Crystal; Symmetry; System; Functional; Remark; Result
TlSbF₄; C2; -1% equibiaxial strain in (001); MACE-MPA-0 (machine-learned potential); -; "strain energy 0.230 meV per atom; average of the two in-plane principal stresses (tension taken as positive) -0.159 GPa"
Bi₂O₂Se; I4/mmm; +3% biaxial strain in (110), no Poisson relaxation; PET-MAD-S 1.6 (machine-learned potential); -; "strain energy 18.49 meV per atom; average of the two in-plane principal stresses (tension taken as positive) 4.920 GPa"
Sr2MnSnO6; I4/m; -2.4% biaxial strain in the (001) plane; PET-OMat-S (machine-learned potential); without LO-TO splitting; top zone-centre optical mode 739 1/cm
Sc₂AlN₃; I4/mmm; at a pressure of 4.5 GPa; HSE06 hybrid DFT; -; theoretical electronic band gap 1.27 eV